baddeleyite-type hafnium(IV) oxide, La-S pair (LaHf–SO), charge 0, spin 1/2, on the O site with 3 Hf at a mean 2.08 Å, about C1 symmetry, nucleus: Hf with 6 O at 2.04 to 2.24 Å and 1 S at 2.45 Å, 2.45 Å from the atom with the most spin by HSE06 hybrid DFT (remark: this charge is never the stable one; the isotropic part lacks core polarization) -> isotropic component of the ¹⁷⁷Hf hyperfine tensor 5.50 MHz, ¹⁷⁷Hf dipolar HFC A_dip (A∥ = A_iso + 2A_dip) 2.63 MHz
ordered Hf0.5Zr0.5O2 in #7, Ta-H pair (Ta_Hf–H_i), polar orthorhombic phase, Hf and Zr in alternate (001) planes, charge +1, spin 1/2, about C1 symmetry, nucleus: Hf with 7 O at 2.08 to 2.21 Å and 1 H at 2.44 Å, 3.85 Å from the atom with the most spin by PBEsol on HSE06 geometries (remark: hardly checked against measurements for such a metal; this charge is never the stable one; the isotropic part lacks core polarization) -> isotropic component of the ¹⁷⁷Hf hyperfine tensor 2.75 MHz, ¹⁷⁷Hf dipolar HFC A_dip (A∥ = A_iso + 2A_dip) 0.49 MHz